DFT results

Q: What does HSE06 give for Ag$_{2}$CdSiS$_{2}$Se$_{2}$ in #5 ((001) biaxial strain, ε = -0.8%)?
A: The largest Cd–ligand distance in the first coordination shell is 2.669 Å.

Task: estimate the PET-OMat-S (machine-learned potential) result for Cd3HfSe2Br6 in P21/c.
Answer: cell volume per atom 33 Å³ per atom

Q: What does r2SCAN give for C$_{8}$H$_{10}$N$_{2}$ in #14?
A: The calculated minimum vertical band gap is 6.579 eV.

Task: estimate the optPBE-vdW result for ordered VRhGa$_{0.5}$Al$_{0.5}$ in #187.
Answer: N(E) within ~0.2 eV of E$_{F}$ 0.621 states/eV per atom